Simulation summary

Calculations on the (100) surface of FePd2Cu intermetallic (space group I4/mmm, #139) (3.9 Å thin film) with hybrid DFT (HSE06) (remark: doubtful: the cells may be in different spin or electronic states, so their differences needn't come from the stated change) yield a net moment of 0.96 μB per atom.
With DFT (PBEsol), we obtain for SrBi2HfS4O2 (space group P1, #1) a volume of 23.1 Å³ per atom.
With r2SCAN+SOC, we obtain for the neutral Ca_{i} defect in CaPt3B (calcium platinum boride) (space group P-31m, #162) (simulation box of 30 atoms) a density of states within about 0.4 eV of the Fermi level of 0.321 states/eV per atom.
With BEEF-vdW, we obtain for the neutral Ni_{i} defect in NiCuTe (nickel copper telluride) (space group F-43m, #216) (simulation box of 24 atoms) a density of states within about 0.4 eV of the Fermi level of 0.528 states/eV per atom.
Calculations on Y2GaAu intermetallic (space group Amm2, #38) with DFT (PBEsol) yield a density of states within about 0.4 eV of the Fermi level of 0.794 states/eV per atom.
With r2SCAN-L, we obtain for CsBeF3 (cesium beryllium fluoride) (space group P212121, #19) a computed band gap of 7.10 eV.
With HISS, we obtain for the neutral F_{i} defect in Hg3S2F2 (space group I213, #199) (simulation box of 28 atoms) a computed widest gap near the Fermi level of 2.718 eV, a computed gap between filled and empty levels of 2.718 eV, a net spin moment of the cell of 1 μB and a largest spin moment on one atom of 0.414 μB.
Calculations on BiPO4 (space group Cmcm, #63) with r2SCAN+D3(BJ)-ATM yield an energy of formation of -2.11 eV per atom. As measured, BiPO4 (monoclinic, P21/c) has a formation enthalpy of -1173 kJ/mol.
With DFT (r2SCAN), we obtain for the Bi_{Ti} defect (7-fold site) in Ti5Se4 (titanium selenide) (space group I4/m, #87) (with 6.67% bismuth) a lattice constant c of 3.539 Å, a mean distance from the doped site to its 7 nearest neighbours of 2.899 Å and a change in volume per atom of 4.146 %.
With DFT (PBEsol), we obtain for a neutral Li interstitial in K3ZnF6 (space group I4/m) (30-atom cell) a density of states within about 0.4 eV of the Fermi level of 0.565 states/eV per atom.
With DFT (PBEsol), we obtain for the Ag_{Pd} defect in L12 TiPd3 (space group Pm-3m, #221) (1 of 24 replaced) (remark: doubtful) a density of states within about 0.4 eV of the Fermi level of 1.088 states/eV per atom.
Calculations on the (111) surface of α′-Ag3In (space group Pm-3m) (9.6 Å film) with hybrid DFT (HSE06) (remark: doubtful: it includes the strain energy of another functional's geometry) yield a surface energy of 0.67 J/m².